AgGeTeSe (P4mm) | r2SCAN+rVV10 | calculated band gap 0.0 eV
RbNaZrS3 (C2/c) | r2SCAN+rVV10 | nearest neighbours (Zr–S) 2.36 Å | nearest neighbours (Na–S) 2.71 Å | nearest neighbours (Rb–S) 3.44 Å
scandium sesquiselenide (R-3m) | hybrid DFT (HSE06) | calculated least direct gap 2.72 eV | calculated band gap with spin-orbit coupling 1.92 eV [observed: Sc2Se3 (Fddd): band gap = 2.13 eV]
Mo2Ni6P3 (Pmmn) | DFT (r2SCAN) | colour CIELAB (L*) 78 | colour CIELAB (a*) -1 | colour CIELAB (b*) 7 | colour CIELAB (C*) 7